transition-state theory on optB88-vdW//r²SCAN+rVV10 run on a-Si3N4 surface bearing 4.3 NH2 groups and 4.3 NH groups per nm², reaction N-H* + HfCp2Cl2 → N-Hf(C5H5)2Cl* + HCl (HfCp2Cl2 = dichlorobis(cyclopentadienyl)hafnium) at a full inhibitor layer of acetylacetone (enol) (bound by Hacac + NH2* → C5H7O2* + NH3; 3.4 per nm²), 1.16 nm² cell, gas at 10 Pa (remark: not checked against measurements; from a constrained structure, not a true saddle; its edge-sharing tetrahedra may be unusually reactive; one patch of a glass that a learned potential made; the final products' energy is unknown; the slab has a lower form; with estimated vibrations) finished: log10 of the net rate per site in s⁻¹, ignoring competing reactions (150 °C) = -98.8, log10 of the net rate per site in s⁻¹, ignoring competing reactions (250 °C) = -80.4, log10 of the net rate per site in s⁻¹, ignoring competing reactions (350 °C) = -67.8